DFT results

L12 Fe3Ge, (111)-oriented surface, 6.2 Å film / MACE-MPA-0 (machine-learned potential) / surface energy: 1.6 J/m^2
ordered Mg0.5Zn0.5O in #166, (11-20)-oriented surface, 4.6 Å film / PBE+D3(BJ) (remark: doubtful: it includes the strain energy of another functional's geometry) / surface energy: 2.6 J/m^2
monoclinic AlNbO4 in #12, (100)-oriented surface, 17.4 Å film / PBE (remark: doubtful: it includes the strain energy of another functional's geometry) / surface energy: 1.4 J/m^2
B2 CoAl in Pm-3m, (110) surface, 18.1 Å film / MACE-MPA-0 (machine-learned potential) / surface energy: 2.1 J/m^2
Au-Ag compound AuAg3 in #194, (0001)-oriented surface, 7.1 Å film / MACE-MPA-0 (machine-learned potential) / surface energy: 0.7 J/m^2
CsCl-type IrY, (110)-oriented surface, 14.3 Å film / r2SCAN / surface energy: 1.6 J/m^2
rock salt HfN in #225, (001)-oriented surface, 4.5 Å film / PBE (remark: doubtful: it includes the strain energy of another functional's geometry) / surface energy: 1.6 J/m^2
Mn-Fe-Co compound MnFeCo in #107, (100)-oriented surface, 5.6 Å film / r2SCAN (remark: doubtful: it includes the strain energy of another functional's geometry) / surface energy: 2.2 J/m^2
Sc-Ni-Sn compound Sc2Ni2Sn in #127, (100)-oriented surface, 3.6 Å film / PBE / surface energy: 1.4 J/m^2
InGa2N3 (indium gallium nitride) in #36, (100)-oriented surface, 9.9 Å film / PBEsol / surface energy: 1.7 J/m^2
CHfMoN in #156, (11-20)-oriented surface, 5.9 Å film / PBEsol / surface energy: 2.9 J/m^2
Ir-Pt compound Ir3Pt in #194, (0001)-oriented surface, 4.5 Å film / PET-MAD-S 1.6 (machine-learned potential) / surface energy: 2.1 J/m^2